Calculated properties

Calculations on a Cr atom (bonded to 6 C) of intact adsorbed Cr(CO)6 on p(2×2) asymmetric-dimer reconstruction of clean Si(100) (coverage 0.85 × 10¹⁴ cm⁻²) with r2SCAN ΔSCF on r2SCAN+rVV10 geometries (remark: not checked against measurements; less sure, as electrons probably drifted into a level that the hole pulls down; less sure for a transition metal in a compound) yield a ΔE$_B$(Cr 2p3/2) relative to Cr bound to 6 C in Cr(CO)$_6$(g) of -1.52 eV and a final-state relaxation contribution to the Cr 2p3/2 chemical shift from chromium bonded to 6 carbon atoms in the free Cr(CO)$_6$ molecule of -1.67 eV.